Simulation summary

BAl2N3 in Imm2 by r²SCAN+D3(BJ)-ATM -> highest zone-centre vibration of the computed cell 884.2 cm⁻¹
Co4NbTa3Si4 in P-43m, #215 by HSE06 -> highest zone-centre vibration of the computed cell 389.5 cm⁻¹, energy of mixing from NbCoSi and TaCoSi in the F-43m structure -0.250 meV/atom
AlTaO4 in I41md by HSE06 -> highest zone-centre vibration of the computed cell 900.0 cm⁻¹
PbSnTl2S3 in Cm, #8 by PET-MAD-S 1.6 (machine-learned potential) -> highest zone-centre vibration of the computed cell 254.0 cm⁻¹, energy of mixing from Tl2Pb2S3 and Tl2Sn2S3 in the C2/m structure 3.526 meV/atom
zinc monoxide in F-43m, #216 by r2SCAN -> highest zone-centre vibration of the computed cell 545.1 cm⁻¹
PtCs2H2 in I4/mmm, #139 by PBEsol -> highest zone-centre vibration of the computed cell 1972 cm⁻¹
Au2Rb3I in Immm, #71 by r2SCAN -> highest zone-centre vibration of the computed cell 99.05 cm⁻¹
Ti6Se5O in P-62m by MACE-MPA-0 (machine-learned potential) -> highest zone-centre vibration of the computed cell 289.3 cm⁻¹